DFT results

r²SCAN+rVV10 gives an isolated TiO2(101) slab of 6 cation layers cleaved from bulk anatase (I41/amd) (2×1 cell, bare, doped with 2 N for O and 1 O vacancy per 39 Å² cell, dopants in the middle layers) (remark: not checked against measurements) a mean count of cations coordinating N of 3, an average length of the bonds formed by nitrogen of 1.875 angstrom, a mean Bader charge q_B of nitrogen of -1.36 e, a minimum N–N separation of 2.51 angstrom, a min. V_O–N spacing of 2.20 angstrom and a mean change of the bond vectors well away from the dopants of 0.02 angstrom.
r²SCAN+rVV10 gives a slab model of the antipolar orthorhombic Pbca Hf0.5Zr0.5O2 (001) surface (free-standing, 6 cation layers) (indexed on a 10.0 × 5.2 × 5.1 Å cell, Hf and Zr in alternate planes, bare, doped with 2 N for O and 1 O vacancy per 53 Å² cell, dopants in the middle layers) (remark: not checked against measurements; the doped film is only metastable; includes a lasting rearrangement of the host) a mean count of cations coordinating N of 4, an average length of the bonds formed by nitrogen of 2.130 angstrom, a mean Bader charge q_B of nitrogen of -1.68 e, a minimum N–N separation of 3.48 angstrom, a min. V_O–N spacing of 6.11 angstrom and a mean change of the bond vectors well away from the dopants of 0.14 angstrom.
r²SCAN+rVV10 predicts that an isolated slab with 6 metal-atom layers built from bulk P21/c HfO2 in the (111) orientation (bare, doped with 2 N for O and 1 O vacancy per 49 Å² cell, dopants in the outermost cation layer) (remark: not checked against measurements) has a mean count of cations coordinating N of 4, an average length of the bonds formed by nitrogen of 2.125 angstrom, a mean Bader charge q_B of nitrogen of -1.70 e, a minimum N–N separation of 3.70 angstrom, a min. V_O–N spacing of 2.29 angstrom and a mean change of the bond vectors well away from the dopants of 0.00 angstrom.